{"formula": "Ti4AuC2Sb", "sg": "P-6m2", "xc": "r2SCAN", "dip position in the reflection spectrum [nm]": 460, "reflectance at the dip [%]": 42}
{"formula": "Au4Ba2BiGe3", "sg": "P-4m2, #115", "xc": "r2SCAN", "dip position in the reflection spectrum [nm]": 610, "reflectance at the dip [%]": 44}
{"formula": "Ca2Ag3InSn4", "sg": "P-4m2", "xc": "r2SCAN", "dip position in the reflection spectrum [nm]": 660, "reflectance at the dip [%]": 50}
{"formula": "Nb4ZnSnC2", "sg": "P-6m2", "xc": "r2SCAN", "dip position in the reflection spectrum [nm]": 460, "reflectance at the dip [%]": 45}
{"formula": "PtSiBi", "sg": "R-3m", "xc": "r²SCAN+rVV10", "dip position in the reflection spectrum [nm]": 480, "reflectance at the dip [%]": 56}
{"formula": "GeNi2Sn", "sg": "P-6m2, #187", "xc": "r2SCAN", "dip position in the reflection spectrum [nm]": 420, "reflectance at the dip [%]": 41}
{"formula": "Ba2PdPt", "sg": "P21/m, #11", "xc": "r2SCAN", "dip position in the reflection spectrum [nm]": 440, "reflectance at the dip [%]": 40}
{"formula": "AsBaSc", "sg": "P4/nmm, #129", "xc": "r²SCAN+rVV10", "dip position in the reflection spectrum [nm]": 670, "reflectance at the dip [%]": 23}